PBE with spin-orbit coupling, by independent particles and with the shift to HSE06's gap run on PtS₂ in P2₁/c, gap: HSE06, wavelength: 1550, thickness: 500 finished: electronic permittivity by independent particles with spin-orbit coupling = 9.46
r²SCAN run on CsK2RhF6 in F-43m finished: formation energy = -2.62 eV per atom
PBEsol+DMFT at 600 K, paramagnetic run on TiBr₃ in R-3c, double counting: following, kelvin: 600 finished: paramagnet's gap by DMFT = 0.0 eV, paramagnet's largest lasting local moment along one axis by DMFT = 1.0 μB, largest instantaneous local moment along one axis by DMFT = 1.46 μB
PBE+U fit to orders, Monte Carlo run on CoF₃ in C2/c, transition: Néel finished: Néel temperature by the fit to orders = 484 K; vs observed: CoF3 (R-3c): Néel temperature 460 K (Mössbauer spectroscopy)